At the HSE level, beta-USi2 ((10-10)-plane biaxial strain: +1%) shows an electronic density of states near the Fermi level (within about 0.2 eV) of 0.475 states/eV per atom, a spin polarisation in the vicinity of the Fermi level of 18.10 %, a largest local magnetic moment (spin contribution) of 1.914 μB, an energy difference ΔE with respect to the unstrained lattice of -63.23 meV atom⁻¹ and an average in-plane stress (σxx + σyy)/2 (tensile > 0) of 0.725 GPa.

According to GGA-PBEsol, CuAg in R-3m, No. 166 has an electronic density of states near the Fermi level (within about 0.2 eV) of 0.286 states/eV per atom and an average vF of 12.16 10⁵ m/s.

According to GGA-PBEsol, SrLaPt2P2 in P-3m1 (-1% biaxial strain in the (0001) plane) has an electronic density of states near the Fermi level (within about 0.2 eV) of 0.252 states/eV per atom, an energy difference ΔE with respect to the unstrained lattice of 3.897 meV atom⁻¹ and an average in-plane stress (σxx + σyy)/2 (tensile > 0) of -2.808 GPa.

According to HSE, Pt4Fe2MoCu in P4/mmm, No. 123 has an electronic density of states near the Fermi level (within about 0.2 eV) of 0.381 states/eV per atom, a spin polarisation in the vicinity of the Fermi level of -18.97 % and a largest local magnetic moment (spin contribution) of 3.540 μB.

At the HSE level, Sn4AgCo2 in R-3m, No. 166 shows an electronic density of states near the Fermi level (within about 0.2 eV) of 0.379 states/eV per atom, a Hill-averaged shear modulus GH of 42.95 GPa, a Young's modulus E in the Hill approximation of 112.0 GPa, an elastic modulus C11 of 151.8 GPa, an elastic modulus C12 of 72.50 GPa and an elastic modulus C13 of 60.63 GPa.

According to GGA-PBEsol, HgCu2SiSeTe3 in Cm, No. 8 ((100)-plane biaxial strain: +1%) has an electronic density of states near the Fermi level (within about 0.2 eV) of 0.029 states/eV per atom, an energy difference ΔE with respect to the unstrained lattice of 1.756 meV atom⁻¹ and an average in-plane stress (σxx + σyy)/2 (tensile > 0) of 1.120 GPa.

At the DFT-LDA level, NbSrF6 in Fm-3m, No. 225 shows an electronic density of states near the Fermi level (within about 0.2 eV) of 1.646 states/eV per atom.

At the r²SCAN level, ScSmSi in I4/mmm, No. 139 (keeping the LuScSi lattice) shows an electronic density of states near the Fermi level (within about 0.2 eV) of 1.381 states/eV per atom, a spin polarisation in the vicinity of the Fermi level of 82.15 % and a largest local magnetic moment (spin contribution) of 5.366 μB.

At the GGA-PBEsol level, Sr2LaRuO6 in P4/mmm (remark: doubtful) shows an electronic density of states near the Fermi level (within about 0.2 eV) of 0.321 states/eV per atom and a spin polarisation in the vicinity of the Fermi level of -3.13 %.

At the GGA-PBEsol level, Mo3NP in Cmcm, No. 63 (keeping the Cr3NP lattice) shows an electronic density of states near the Fermi level (within about 0.2 eV) of 0.516 states/eV per atom.

According to GGA-PBEsol, LaIr2Ga2 in I4/mmm has an electronic density of states near the Fermi level (within about 0.2 eV) of 0.460 states/eV per atom, a Hill-averaged shear modulus GH of 57.33 GPa, a Young's modulus E in the Hill approximation of 150.6 GPa, an elastic modulus C11 of 202.7 GPa, an elastic modulus C12 of 106.5 GPa and an elastic modulus C13 of 100.1 GPa.

According to GGA-PBEsol, Au2Mo in Immm, No. 71 (keeping the MoPd2 lattice) has an electronic density of states near the Fermi level (within about 0.2 eV) of 1.040 states/eV per atom and an average vF of 3.354 10⁵ m/s.